{"formula": "uncovered (110) face of molybdenum", "case": "surface Mo atom (bonded to 10 Mo, and to B of the adsorbate; level with the adsorbate-free surface's top heavy atom; one of 2 alike) beside reacted BCl3 (split into BCl (on Mo) and 2 × Cl (on Mo)), coverage 0.89 per nm²", "xc": "PBEsol ΔSCF on r2SCAN+rVV10 geometries", "remark": "its lab check passed, but had no case like this; other products may be lower", "binding energy of the Mo 3d5/2 photoemission line (zero at the Fermi level, calibrated using one measured line) [eV]": 227.64, "molybdenum 3d5/2 core-electron binding energy shift (ΔCEBE) from the same level in the substrate [eV]": -0.26}